Calculated properties

Si-site Al at the symmetric tilt grain boundary with (103) boundary plane and [010] tilt axis in C11b WSi2 (A = 1.00 nm² per solute) was studied in r2SCAN (remark: not checked against measurements), where its free-surface segregation energy from a substitutional site in bulk WSi2 (negative if bound) (solute at its most stable site on either fracture surface) equals 0.10 eV.